Simulation summary

* zinc-blende silicon carbide, Zr_C, q = 0, Zr displaced into an interstitial–vacancy-like geometry, n_def = 1 × 10²⁰ cm⁻³: HSE06 (partly with r²SCAN force constants) + T-matrix and Boltzmann transport (remark: the same calculation in r2SCAN missed its lab check; from a small supercell, whose images affect the defect strongly) average inverse relaxation time for phonon-defect scattering at 2 THz (mass term only) 0.63 ns⁻¹, average inverse relaxation time for phonon-defect scattering at 3 THz (mass term only) 4.5 ns⁻¹, average inverse relaxation time for phonon-defect scattering at 4 THz (mass term only) 26 ns⁻¹, average inverse relaxation time for phonon-defect scattering at 6 THz (mass term only) 330 ns⁻¹, average inverse relaxation time for phonon-defect scattering at 8 THz (mass term only) 99 ns⁻¹, average inverse relaxation time for phonon-defect scattering at 12 THz (mass term only) 65 ns⁻¹
* unsupported 4-cation-layer (101) slab cleaved from ferroelectric o-ZrO2 (Pca21), polar axis along c, 1×2 supercell, 1 O²⁻ transferred from the negative to the positive surface per 74 Å²: r²SCAN on r²SCAN+rVV10 geometries (remark: not checked against measurements) relative energy of the parent bulk polymorph, referenced to bulk monoclinic P21/c 50.0 meV per cation